{"formula": "ordered Ba0.5Sr1.5ZrSnO6", "sg": "I4mm", "xc": "rigid-ion Morse (force field)", "remark": "doubtful: the cell and its end members may not have kept one structure", "energy of mixing from Ba2ZrSnO6 and Sr2ZrSnO6 in the P4/mmm structure [meV/atom]": 0.476}